Computed values

compound, system, method, remark, "ε(+3/+2) − E_VBM, a-In3GaZn2O8 [eV]", "ε(+1/0) − E_VBM, a-In3GaZn2O8 [eV]"
substitutional C on an O site with added H near the amorphous Al2O3/amorphous In3GaZn2O8 interface, at a depth of 0.3 Å in amorphous Al2O3 from interface 1, HSE06 hybrid DFT, one site in one model; one charge is only metastable; includes a wider rearrangement of the stack; its depth differs with its charge; this method missed its lab check, 4.18, 3.48